First-principles data

With one-shot HSE06 on r2SCAN+rVV10 orbitals and geometries, we obtain for a substrate-free ZrO2 film 6 cation layers thick, cut parallel to the (001) plane of the monoclinic P21/c crystal (after adsorption of 2 HF per 27 Å² on each of the two surfaces) (remark: this method missed its lab check; sensitive to the arrangement of H; the k-mesh can miss a band edge) an IP (bulk VBM, average of both sides) of 8.08 eV.
Calculations on the reaction O-H* + Mo(PhEt)2 → O-Mo(PhEt)(PhEt·H)* (Mo(PhEt)2 = bis(ethylbenzene)molybdenum) at a full inhibitor layer of bis(dimethylamino)dimethylsilane (bound by SiMe2(NMe2)2 + H* → SiC4H12N* + C2H7N; 2.1 per nm²), less one molecule per cell, on non-crystalline SiO2 with 4.1 surface OH groups per square nanometer (1.45 nm² supercell, gas pressure 10 Pa) with transition-state theory on r2SCAN+rVV10 (remark: not checked against measurements; a lower path may exist; a spectator ligand has slipped on or left its metal; an unconfirmed saddle; one patch of a glass that a learned potential made; the reference layer relaxed to a lower form; the slab has a lower form; with estimated vibrations) yield an Arrhenius activation energy Ea with the adsorbed state as initial state, T = 250 °C of 2.55 eV, a log10 of the prefactor of the reaction from the adsorbed state in s⁻¹ at 250 °C of 12.7, a log10 of the surface reaction rate constant relative to the adsorbed state, k in s⁻¹, T = 250 °C of -11.8, a base-10 logarithm of the reverse rate coefficient in s⁻¹ at 250 °C of -3.1 and a log10 of the reaction probability at 250 °C of -22.5.
With RPBE//rev-vdW-DF2, we obtain for [CH3][N]1[Si]2[N]([CH3])[C]12[CH3] adsorbed on Ru(10-11) (remark: the same calculation in rev-vdW-DF2 missed its lab check; a bond is so stretched that an adsorbate may be little more than its pieces) a formation energy relative to CH4(g), NH3(g), SiH4(g) and H2(g) of 3.90 eV.
Calculations on an O atom (bonded to 1 In, 1 Ga and 1 Zn; 3.21 Å from the defect) at interstitial H (charge +1; as a hydroxyl; nearest metals In at 2.6 Å, In at 2.6 Å, Zn at 2.8 Å, Ga at 3.0 Å and Ga at 3.0 Å) in low-density amorphous InGaZnO4 (5.53 g/cm³) with LAK on r2SCAN geometries (remark: such values missed their lab check; a learned potential made the glass) yield a NQCC C_Q for ¹⁷O of 4.54 MHz.